First-principles data

Task: estimate the rVV10 result for HfSiCSn in P3m1 (on the lattice of GeSiCSn).
Answer: theoretical VBM–CBM gap 0.00 eV

Q: What does WC give for a sheet of HfNbSe4 (-0.5% uniaxial strain in its plane, at right angles to a shortest lattice vector) (remark: doubtful)?
A: The electronic DOS in a window of about ±0.2 eV centered on the Fermi energy is 0.433 states/eV per atom.